Ti4CP2N [P-3m1], (11-20) slab, 4.7 Å film by PBEsol -> average DOS within approximately ±0.2 eV of the Fermi level 0.543 states/eV per atom
Cs2PoI6 [Fm-3m], (111) slab, 20.3 Å film by r²SCAN+rVV10 -> ionization potential (IP) 5.99 eV
Al4In3P4Sb3 [R3m], neutral Al interstitial (Al_{i}), 42-atom cell, from the pure elements by OFR2 (remark: doubtful: it includes the strain energy of another functional's geometry) -> ΔEf 1.33 eV
VFr2OF5 [I4mm], (100) slab, 12.7 Å film by PBEsol (remark: doubtful: the cell isn't fully relaxed) -> E_vac − E_CBM 4.71 eV
hcp aluminum [P6_3/mmc], Pb at a substitutional site (PbAl), 1 in 48 by r²SCAN-L (remark: doubtful: it includes the strain energy of another functional's geometry) -> substitution energy E_sub 1.94 eV
Al3InAs3Sb [R3m], neutral In interstitial (In_{i}), 32-atom cell by r2SCAN -> max. displacement of host atoms 0.171 Å
Ga3Ni2Ca3 [C2/m], (010) slab, 10.2 Å film by r2SCAN -> average nearest-neighbour interatomic distance 2.599 Å, film thickness measured between the outermost atomic centers 8.193 Å, separation of the closest pair of atoms 2.316 Å
Ga3Co4Ge [P4/mmm], (110) slab, 8.0 Å film by PBEsol -> average nearest-neighbour interatomic distance 2.397 Å, film thickness measured between the outermost atomic centers 6.504 Å, separation of the closest pair of atoms 2.310 Å